Computed values

Formula & Case & Theory & Result \\
\hline
Sc substituting for one Ru atom at a depth of 0.7 Å in Ru(10-10) & - & rev-vdW-DF2 & height of Sc above the clean surface's top atoms -0.33 Å; displacement of Sc from the lattice site 0.36 Å; distance from Sc to the nearest Ru 2.68 Å; Bader charge of Sc 1.35 e; largest displacement of a host atom 0.13 Å \\
substitutional Sc (Si site, 2.6 Å deep) in Si-terminated RhSi(011) (MnP prototype) & lattice parameters b < a < c & rev-vdW-DF2 & height of Sc above the clean surface's top atoms -2.24 Å; displacement of Sc from the lattice site 0.35 Å; distance from Sc to the nearest Rh 2.48 Å; distance from Sc to the nearest Si 2.89 Å; Bader charge of Sc 1.46 e; largest displacement of a host atom 0.53 Å \\